Computed values

With ωB97X-D3(BJ), we obtain for the product-complex minimum on the gas-phase potential energy surface for the protolysis HfH2Cl2 + H2 → HfH3Cl + HCl (singlet state) a r_Hf–Cl (bond cleaved in the reaction) of 2.78 Å, a MBO(Hf–Cl) for the bond broken during the reaction of 0.30, an interatomic distance for the H–H bond that undergoes cleavage of 3.07 Å, a Mayer BO for the H-H bond that undergoes cleavage of 0.00, a r_Hf–H (bond formed during the reaction) of 1.85 Å and a Mayer bond order of the Hf–H bond formed in the reaction of 0.97. With ωB97X-D3(BJ), we obtain for the TS for the homogeneous vapor-phase exchange of ligands that converts HfCl4 and BBr3 into HfBrCl3 and BBr2Cl (reaction step 2 of 2 on the singlet potential energy surface) a r_Hf–Cl (bond cleaved in the reaction) of 3.70 Å, a MBO(Hf–Cl) for the bond broken during the reaction of 0.06, a r_B–Br (bond cleaved in the reaction) of 2.12 Å, a MBO(B–Br) for the bond broken during the reaction of 0.80, a r_Hf–Br (bond formed during the reaction) of 2.68 Å and a Mayer bond order of the Hf–Br bond formed in the reaction of 0.63. Calculations on the gas-phase reaction Hf(CH3)2Cp2 + SiCl(OSiH3)3 → Hf(CH3)2CpCl + Si(OSiH3)3(cyclo[CHCHCHCHCH]) (second reactant: a molecular model of a chloride; surface modeled: silica) with ωB97X-D3(BJ) yield a length of the newly formed Hf–Cl bond in the first product of 2.37 Å, a Mayer bond order of the new Hf-Cl bond in the first product of 1.05, a Hirshfeld charge q(Hf) in the first product of 0.62 e, a newly formed Si–C bond distance in product 2 of 1.87 Å, a Mayer bond order of the new Si-C bond in the second product of 0.98 and a Hirshfeld atomic charge of silicon at the reaction centre in the second product of 0.56 e.